First-principles data

crystal  space group  case  theory  remark  DOS within ~0.4 eV of EF [states/eV per atom]
Ta3SeS5  -  nanosheet  DFT (PBE)  -  0.430
SnSi3Ge4  P3m1  Bi on the Sn site (Bi_Sn), 1 in 4  DFT (PBEsol)  -  0.149
1T-tantalum disulphide  -  Bi on the Ta site (Bi_Ta), 11.1% Bi  vdW-DF-cx  doubtful: the cells may differ in a second way, such as a distortion that only some of them made, so their differences needn't come from the stated change  0.315
Nb2Zr  P-6m2  -  DFT-LDA  -  1.274
TiHf7C4N4  Pmm2  neutral antisite N on the C sublattice (N_C) (next to 4 Hf and 2 Ti), 32-atom cell  DFT (PBE)  -  0.216
In3NAs2  P3m1  Ge on the As site (Ge_As) (site 1 of 2), 25% Ge  DFT-LDA  -  0.206
TiBeB  P-6m2  -  DFT (PBEsol)  -  0.428
L12 TiPd3  Pm-3m  Hf substituting for Ti, 1 in 8  vdW-DF-cx  -  0.353